Simulation summary

We ran transition-state theory on rev-vdW-DF2//r2SCAN+rVV10 (no better than guessing on published processes) on the initial uptake of trimethylgallium after the inhibitor aniline (100 Pa; a layer with a one-molecule gap in each cell wherever it stays) on bare Mo(110) vs. a-Al2O3 (7.2 OH/nm²) (partial pressure of the precursor: 10 Pa) (remark: this method missed its lab check on sticking probabilities; first steps on ideal surfaces, not a film's selectivity; one patch of a glass that a learned potential made; the limits are for a further step that takes 1 s or no time; the slab has a lower form; this approach missed its lab check on selectivity; uptake on Mo(110) may be too high) and found that its lower bound on the orders of magnitude by which uptake is faster on Mo(110) than on Al2O3 at 350 °C is -1.0 and its upper estimate of log10 of the uptake rate on Mo(110) relative to Al2O3 at 350 °C is 0.3.